DFT results

1. monoclinic HfO2, niobium atom occupying a hafnium lattice site next to fluorine in an interstitial position, charge -2, spin 1, about C1 symmetry, nucleus: Nb with 7 O at 2.07 to 2.33 Å, part of the defect and with the most spin: PBEsol on HSE06 geometries (remark: not checked against measurements) ⁹³Nb quadrupole coupling constant e²Qq/h -54.7 MHz